First-principles data

Within r2SCAN, Co<sub>Tl</sub> (site 1 of 2) in rhombohedral Tl<sub>2</sub>ScRbCl<sub>6</sub> [R3, No. 146] (1 out of 6) is found to have a ⟨d<sub>NN</sub>⟩ (dopant site, 6-fold coordination) of 3.029 Å and a relative change in volume per atom of -4.758 %.
Cu<sub>Cd</sub> in monoclinic SnCdPb<sub>2</sub>Se<sub>4</sub> [P2/m, No. 10] (1 out of 4) was studied in r2SCAN (remark: doubtful: a label or description may not fit the structure that was computed), where its ⟨d<sub>NN</sub>⟩ (dopant site, 6-fold coordination) equals 2.829 Å.
Within r2SCAN, Cl<sub>N</sub> (site 4 of 7) in trigonal V<sub>2</sub>Nb<sub>3</sub>Ta<sub>2</sub>N<sub>7</sub> [P3m1, No. 156] (14.3% Cl-doped) is found to have a ⟨d<sub>NN</sub>⟩ (dopant site, 6-fold coordination) of 2.632 Å and a relative change in volume per atom of 15.28 %.
Within r2SCAN, Nb<sub>Sn</sub> in LN-type zinc metastannate (25% Nb-doped) (remark: doubtful: the cells may be in different spin or electronic states, so their differences needn't come from the stated change) is found to have a ⟨d<sub>NN</sub>⟩ (dopant site, 6-fold coordination) of 2.047 Å.
Within r2SCAN, Hf<sub>Zr</sub> (site 2 of 2) in rhombohedral V<sub>2</sub>Zr<sub>3</sub>C<sub>5</sub> [R-3m, No. 166] (1 out of 12) is found to have a ⟨d<sub>NN</sub>⟩ (dopant site, 6-fold coordination) of 2.293 Å.
Re<sub>Ni</sub> in 2H-barium nickelate (1 out of 6) was studied in r2SCAN (remark: doubtful), where its ⟨d<sub>NN</sub>⟩ (dopant site, 6-fold coordination) equals 1.895 Å.
Pd substituting for Pt in LiBa2PtO6 [Fm-3m] (1 in 4) was studied in r2SCAN (remark: doubtful: two programs disagree under PBEsol), where its ⟨d<sub>NN</sub>⟩ (dopant site, 6-fold coordination) equals 1.961 Å.
P<sub>O</sub> in orthorhombic SnBa<sub>3</sub>O [Imma, No. 74] (25% P-doped) was studied in PBEsol, where its ⟨d<sub>NN</sub>⟩ (dopant site, 6-fold coordination) equals 2.988 Å and its relative change in volume per atom equals 7.668 %.
Nb<sub>Hf</sub> in rhombohedral HfMnF<sub>6</sub> [R-3, No. 148] (1 out of 4) was studied in r2SCAN, where its ⟨d<sub>NN</sub>⟩ (dopant site, 6-fold coordination) equals 1.988 Å.
P substituting for N (next to 3 In, 1 Sc and 2 Y) in YScInN3 [P2/m] (1 in 12) was studied in r2SCAN, where its ⟨d<sub>NN</sub>⟩ (dopant site, 6-fold coordination) equals 2.579 Å and its relative change in volume per atom equals 14.07 %.
W<sub>Sc</sub> in hexagonal ScTe (scandium monotelluride) [P6<sub>3</sub>/mmc, No. 194] (6.25% W-doped) was studied in r2SCAN (remark: doubtful: the result may have an error that comes from the set-up or the analysis), where its ⟨d<sub>NN</sub>⟩ (dopant site, 6-fold coordination) equals 2.902 Å.
Pd<sub>Ni</sub> in monoclinic NiS<sub>6</sub>F<sub>2</sub> [C2/m, No. 12] (1 out of 4) was studied in rVV10 (remark: not the ground state), where its ⟨d<sub>NN</sub>⟩ (dopant site, 6-fold coordination) equals 2.805 Å and its relative change in volume per atom equals 4.490 %.
Within r2SCAN, Nb<sub>Sr</sub> in tetragonal Cu<sub>2</sub>SrO<sub>2</sub> [I4<sub>1</sub>/amd, No. 141] (1 out of 6) is found to have a ⟨d<sub>NN</sub>⟩ (dopant site, 6-fold coordination) of 2.019 Å and a relative change in volume per atom of 1.415 %.
Within HSE06, Zr<sub>Ti</sub> in rhombohedral SnB<sub>2</sub>TiO<sub>6</sub> [R-3, No. 148] (1 out of 4) is found to have a ⟨d<sub>NN</sub>⟩ (dopant site, 6-fold coordination) of 2.084 Å.
Ni<sub>Co</sub> in rhombohedral CoTlB<sub>2</sub>O<sub>6</sub> [R-3, No. 148] (1 out of 4) was studied in r2SCAN, where its ⟨d<sub>NN</sub>⟩ (dopant site, 6-fold coordination) equals 1.979 Å.
Within r2SCAN, Be substituting for Fe (site 1 of 2) in Fe3O4 [Amm2] (1 in 18) (remark: doubtful: a label or description may not fit the structure that was computed) is found to have a ⟨d<sub>NN</sub>⟩ (dopant site, 6-fold coordination) of 2.001 Å.
Within r2SCAN, Ag<sub>Mo</sub> (site 1 of 2) in β′-molybdenum trioxide (1 out of 8) is found to have a ⟨d<sub>NN</sub>⟩ (dopant site, 6-fold coordination) of 2.066 Å and a relative change in volume per atom of 0.708 %.
Within HSE06, Sb<sub>V</sub> in orthorhombic VTiO<sub>4</sub> [Pca2<sub>1</sub>, No. 29] (1 out of 8) is found to have a ⟨d<sub>NN</sub>⟩ (dopant site, 6-fold coordination) of 1.969 Å.
Within r2SCAN, Br<sub>O</sub> in lithium niobite (LiNbO<sub>2</sub>) (1 out of 16) is found to have a ⟨d<sub>NN</sub>⟩ (dopant site, 6-fold coordination) of 2.990 Å and a relative change in volume per atom of 31.20 %.
Sn substituting for Cr (site 1 of 2) in WMo2CrN4 [P3m1] (25% Sn) was studied in PBEsol (remark: doubtful: the result may have an error that comes from the set-up or the analysis), where its ⟨d<sub>NN</sub>⟩ (dopant site, 6-fold coordination) equals 2.645 Å.
P<sub>C</sub> (next to 3 Mo and 3 Zr) in rhombohedral MoTiZr<sub>2</sub>C<sub>4</sub> [R3m, No. 160] (1 out of 16) was studied in r2SCAN (remark: doubtful: the cell, or its vacuum, may be too small for this result), where its ⟨d<sub>NN</sub>⟩ (dopant site, 6-fold coordination) equals 2.474 Å.
Ga substituting for In in In2Bi2Se5 [P-3m1] (1 in 14) was studied in rVV10 (remark: doubtful: the cells may differ in a second way, such as a distortion that only some of them made, so their differences needn't come from the stated change), where its ⟨d<sub>NN</sub>⟩ (dopant site, 6-fold coordination) equals 3.074 Å.
Cl substituting for C (site 1 of 2) in Ta4AlC3 [P63/mmc] (16.7% Cl) was studied in r2SCAN (remark: doubtful: a label or description may not fit the structure that was computed), where its ⟨d<sub>NN</sub>⟩ (dopant site, 6-fold coordination) equals 2.876 Å.
As<sub>Te</sub> (site 1 of 5) in tetragonal SnPb<sub>6</sub>Se<sub>2</sub>Te<sub>5</sub> [I4mm, No. 107] (4% As-doped) was studied in r2SCAN, where its ⟨d<sub>NN</sub>⟩ (dopant site, 6-fold coordination) equals 3.006 Å.